First-principles data

Sr2LaSbO6 (P21/c, monoclinic), temperature: 1600 by PET-MAD, by classical dynamics → mean CLTE, 300 K to 1600 K (MD, universal potential) 10.7 10⁻⁶/K
Ti5Si4 (P41212, tetragonal), temperature: 1600 by PET-MAD, by classical dynamics → mean CLTE, 300 K to 1600 K (MD, universal potential) 10.6 10⁻⁶/K